1. GaMn2W(110) surface in Fm-3m, no. 225, thickness t = 6.2 Å: PBEsol average nearest-neighbor distance 2.491 Å, distance between the top and bottom atomic planes of the slab 4.591 Å, minimum distance between any two atoms 2.465 Å